Computed values

HISS gives V_O with added S near the a-Al₂O₃/a-InGaZnO₄ interface (distance from interface 2 into the amorphous InGaZnO₄: 0.7 Å) (remark: one site in one model; shallow levels aren't counted; includes a wider rearrangement of the stack) a stable charge with the Fermi level at the VBM of amorphous InGaZnO4 of 4 e and a stable charge with the Fermi level at the CBM of amorphous InGaZnO4 of 0.00 e.

HSE06 predicts that substitutional C on the O site plus added H near the a-SiO₂/a-InGaZnO₄ heterointerface (interface model 2) (distance from interface 1 into the amorphous SiO₂: 1.7 Å) (remark: one site in one model; shallow levels aren't counted; the passivant doesn't stay bonded at the defect; includes a wider rearrangement of the stack) has a stable charge with the Fermi level at the VBM of amorphous InGaZnO4 of 4 e and a stable charge with the Fermi level at the CBM of amorphous InGaZnO4 of 1 e.